PBEsol+U gives an isolated sheet of SnGeRhVTe6 (+2.4% biaxial strain in its plane) (remark: doubtful) a VBM depth below vacuum of 5.18 eV.
rSCAN gives rhombohedral Pb3HgMgTe5 in R3m (at 4 GPa) a volume of 29.6 Å³/atom.
LDA gives cubic K4TiSe4 in P-43m a Hill-averaged shear modulus G_H of 10.03 GPa, an isotropic Young's modulus in the Voigt–Reuss–Hill (VRH) scheme of 26.17 GPa, a C11 of 44.24 GPa, a C12 of 11.39 GPa and a C44 of 7.13 GPa.
r2SCAN gives monoclinic ordered Hf0.25Zr0.25Ti0.5O2 in C2/m (+1% biaxial strain in the (100) plane) a hole conductivity effective mass (directional harmonic mean) of 1.969 m0, a strain energy of 2.214 meV/atom and a mean in-plane stress (negative in compression) of 3.252 GPa.